tetragonal Cr4WF12 (I4/mmm, No. 139) by r2SCAN+U -> Pugh's ratio B/G 2.54, longitudinal sound velocity 4.84 km s⁻¹, transverse sound velocity 2.46 km s⁻¹, mean sound velocity v_m 2.76 km s⁻¹, T_Debye 333 K, minimum lattice thermal conductivity 0.89 W/m-K